First-principles data

1. P21/c HfO2 with 12.5% of the cations replaced by Eu, charge-balanced by O vacancies at 3.12% site concentration, no applied stress, one SQS realization with cell contents Hf28Eu4O62: r2SCAN (remark: not checked against measurements) relative energy with respect to the ferroelectric Pca2_1 phase -30.5 meV per formula unit
2. Ga-Zn-O in the amorphous phase (Ga:Zn at. ratio 2:1), O atom (bonded to 2 Ga and 1 Zn; 3.33 Å from the defect) at interstitial H (charge -1; as a hydroxyl; nearest metals Ga at 2.4 Å, Zn at 2.5 Å, Zn at 2.6 Å, Zn at 2.6 Å and Ga at 2.7 Å): r2SCAN (remark: such values missed their lab check; a learned potential made the glass; metals trap two of the electrons; includes a lasting rearrangement of the glass) C_Q (e²qQ/h) of ¹⁷O 5.32 MHz, EFG asymmetry parameter η 0.20
3. cubic PtAl2 (platinum dialuminide) (space group Fm-3m), bound S–vacancy pair, with the vacancy on the Pt site,, nearest neighbors of S: 8 Al: r2SCAN nearest S–Al separation 2.69 Å, off-center displacement of S from the vacancy at the nearest ideal Pt site 0.00 Å
4. aqueous Si(OH)F2-OSiH3 + HF reaction (Si–O cleavage, SiO2 cluster model), 6 additional explicit water molecules, 1 M etchant, associative mechanism: ωB97M-V/SMD//B3LYP-D4 (remark: this method missed its lab check; in ωB97M-V/SMD it lies below a neighboring minimum, so is no barrier from that side) Gibbs free energy of the second transition state (H transfer) relative to the separated reactants at 25 °C 27.0 kJ/mol
5. ordered Hf0.5Zr0.5O2 (space group Pc), Ta–H defect pair (Ta_Hf–H_i), polar orthorhombic phase, Hf and Zr in alternate (001) planes, charge +1, spin 1/2, about C1 symmetry, nucleus: O with 1 Hf at 2.12 Å, 2 Zr at 2.15 to 2.23 Å and 1 Ta at 2.22 Å, 2.22 Å from the atom with the most spin: HSE06 (remark: this charge is never the stable one) smallest-magnitude principal value of the ¹⁷O hyperfine tensor 3.23 MHz, oxygen-17 hyperfine interaction tensor eigenvalue with the middle absolute value 4.48 MHz, oxygen-17 hyperfine interaction tensor eigenvalue farthest from zero -7.07 MHz, core-polarization contribution to the ¹⁷O isotropic hyperfine coupling constant 1.72 MHz
6. C54 TiSi2 with Sn substituted on Si sites at the (113) twin boundary, in place of one silicon atom 2.7 Å off the boundary plane, one impurity atom per 0.72 nm², indexed with a < b < c: r2SCAN (remark: not checked against measurements) solute binding energy relative to a substitutional site in bulk TiSi2, negative if bound -0.09 eV
7. 4H-silicon carbide, P–O defect pair (P_C–O_i), 4H polytype, charge 0, spin 1/2, on the quasi-cubic site of C, about C1 symmetry, nucleus: O with 1 P at 1.56 Å and 1 Si at 1.62 Å, part of the defect, 1.62 Å from the atom with the most spin: HSE06 (remark: this charge is never the stable one; probably depends on the cell's size; sensitive to the k-mesh) smallest-magnitude principal value of the ¹⁷O hyperfine tensor -46.9 MHz, oxygen-17 hyperfine interaction tensor eigenvalue with the middle absolute value -48.1 MHz, oxygen-17 hyperfine interaction tensor eigenvalue farthest from zero -50.7 MHz, core-polarization contribution to the ¹⁷O isotropic hyperfine coupling constant -1.11 MHz
8. Si3H8* → SiH3SiH2SiH2* + H* on the Si-terminated NbSi2(10-12) surface with 7.8 CH3O/nm² preadsorbed, slab cell with a surface area of 1.53 nm²: harmonic transition-state theory on rev-vdW-DF2 (remark: this method missed its lab check on clean surfaces' barriers; the surface itself rearranges; the layer rearranges into a higher form than its reference, and a lower one may exist; the barrier may be too high, as the path starts above the reactants' lowest state) log₁₀(k_−1/s⁻¹), reverse step, per site with θ = 1 for each reacting adsorbate, T = 300 °C -0.4